cubic ordered VW₀.₅Mo₀.₅ (Fm3̄m, no. 225), at a pressure of 6 GPa / LAK / density of states within about 0.2 eV of the Fermi level 0.835 states/eV per atom / mean Fermi velocity 5.516 10⁵ m/s
trigonal In3 Sb1 Te2 (P3̄m1, no. 164) / r²SCAN / resistivity at 300 K 18 μΩ cm
hexagonal Cu1 Ni2 Sn1 (P6₃/mmc, no. 194) / GGA-PBEsol / formation energy 0.0 eV per atom
Co2AlSi2 (P-3m1), -0.75% biaxial strain in the (10-10) plane / GGA-PBEsol / volume 12 Å³ per atom
NiB (Cmcm) / r²SCAN / density of states within about 0.2 eV of the Fermi level 0.269 states/eV per atom / mean Fermi velocity 4.813 10⁵ m/s
monoclinic Ga₂S₃, [010] axis strained by -1.5%, remaining dimensions unchanged / r²SCAN / energy relative to the unstrained cell 1.038 meV/atom / uniaxial stress, positive in tension -1.025 GPa
triclinic As1 F6 O2 P1 (P1̄, no. 2), at a pressure of 8 GPa / PBE0-1/3 / theoretical band gap 9.2 eV
orthorhombic C3 Mo4 Si1 (Pmm2, no. 25) / optB88-vdW / volume 12 Å³ per atom
orthorhombic Ge1 Hf1 Ni1 (Pnma, no. 62) / vdW-DF-cx (remark: doubtful: it includes the strain energy of another functional's geometry) / formation energy -0.8 eV per atom
α-B (R3̄m, no. 166), +2.4% biaxial strain parallel to (0001), zero out-of-plane strain / HISS / theoretical band gap 2.8 eV [experiment: unstrained B (phase not stated): band gap 1.55 eV (298 K)]
Ta2WZrC4 (Cmmm), on the lattice of Ta2WTiC4 / rev-vdW-DF2 / density of states within about 0.2 eV of the Fermi level 0.290 states/eV per atom
Nb4Se7S (P3m1) / r2SCAN+D3(BJ) / density of states within about 0.4 eV of the Fermi level 0.535 states/eV per atom / highest zone-centre vibration of the computed cell 341.3 cm⁻¹ / energy of mixing from NbSe2 and NbS2 in the P-3m1 structure 0.512 meV/atom